{"compound": "Al2B2GaSb5", "space_group": "R3m", "system": "under uniaxial strain of -1.5% in the [0001] direction, other dimensions fixed", "method": "DFT (PBEsol)", "remark": "without LO-TO splitting", "highest phonon wavenumber at q = 0 (without LO–TO splitting) [cm^-1]": 579}
{"compound": "Ag2CdGeS3Se", "space_group": "Cm", "method": "HSE12s", "bulk modulus B [GPa]": 55}